DFT results

Formula & Symmetry & System & Method & Remark & Substitution energy [eV] \\
\hline
MoIr3 & P63/mmc & Ta substituting for Mo, 1 in 6 & HSE06 & doubtful: it includes the strain energy of another functional's geometry & -1.82 \\